formula, space group, functional, result
TiAg2Tl2S4, #132, r2SCAN+rVV10, main component Vzz of the EFG tensor at Tl -2.08 ×10²¹ V/m²; asymmetry parameter of the electric field gradient at Tl 0.45; main component Vzz of the EFG tensor at Ag -4.62 ×10²¹ V/m²; asymmetry parameter of the electric field gradient at Ag 0.14; main component Vzz of the EFG tensor at Ti -1.44 ×10²¹ V/m²; asymmetry parameter of the electric field gradient at Ti 0.00
Rb3Np2PuS6, C2/m, r2SCAN+rVV10, mean Bader atomic volume of rubidium 27.8 Å³; mean Bader atomic volume of neptunium 21.4 Å³; mean Bader atomic volume of plutonium 21.1 Å³; mean Bader atomic volume of sulfur 32.4 Å³
Ga2Ni9Cr, #123, r²SCAN, magnitude of CQ(Ga) 0.421 MHz; highest pure quadrupole resonance frequency of gallium 0.210 MHz
Al2GaMgSr, #44, r²SCAN, volume-normalised absorption cross-section of a small spherical particle in water over 400–700 nm 12 μm²/μm³; volume-normalised absorption cross-section of a small spherical particle in water over 700–1350 nm 5.2 μm²/μm³
Cs2Pd3USe6, Fmmm, r2SCAN+rVV10 shifted to the HSE06 gap, computed absorption onset relative to the band gap 0.09 eV; photon energy at which the direct absorption coefficient reaches 10 μm⁻¹ 2.71 eV; coefficient of direct absorption for 589 nm light 3.4 per μm; theoretical maximum power conversion efficiency of a 0.5 μm thick solar cell from direct absorption 25.2 %
Rb3Hg2Cl7, I4/mmm, r2SCAN+rVV10, conduction-band effective mass 0.44 m₀
Al6PdMg2, #164, r²SCAN, C11 129 GPa; C12 67.7 GPa; C13 46.1 GPa; C33 162 GPa; C44 8.5 GPa; C14 1.7 GPa
GaRu5Ta4, #123, r²SCAN, mean interband ε″ (800–2500 nm) 38
Np2UO6, #71, r2SCAN+U, ΔEf -3.67 eV atom⁻¹
CaSr2Ba3O6, #12, r²SCAN, K0 85 GPa
PaCrCoO6, #2, r2SCAN+U, magnetic moment per atom 0.44 μB/atom
Rb4Np3PuO12, Fmmm, r²SCAN, hole effective mass along the b axis 14 m₀; hole eff. mass (c direction) 14 m₀
AlInTeO6, #163, r²SCAN, closest Al–O contact distance 1.90 Å; closest Te–O contact distance 1.92 Å; closest In–O contact distance 2.20 Å
In4RhNiSc2, #38, r²SCAN, interband contribution to ε2 at 0.5 eV 54; interband contribution to ε2 at 0.75 eV 38; interband contribution to ε2 at 1 eV 30; interband contribution to ε2 at 1.25 eV 26; interband contribution to ε2 at 1.5 eV 22; interband contribution to ε2 at 2 eV 17
Na3RhN6O12, #166, r²SCAN, K/G 2.07; longitudinal acoustic velocity 4.69 km s⁻¹; vt 2.54 km s⁻¹; average acoustic velocity 2.84 km s⁻¹; TD 367 K; minimum phonon thermal conductivity 1.0 W m⁻¹ K⁻¹
Ru2Mn, #12, r²SCAN, computed band gap Eg 0.00 eV